DFT results

* ordered Bi2S0.5Te2Se0.5 (space group Cm, #8): PBEsol+D3(BJ) (remark: doubtful: it includes the strain energy of another functional's geometry) energy of mixing ΔE_mix (reference states: Bi4STe5 and Bi4SSe5, both in space group Cm) -9.774 meV atom⁻¹
* ordered Bi2S0.5TeSe1.5 (space group Cm, #8): LDA (remark: doubtful: it includes the strain energy of another functional's geometry) energy of mixing ΔE_mix (reference states: Bi4STe5 and Bi4SSe5, both in space group Cm) 9.440 meV atom⁻¹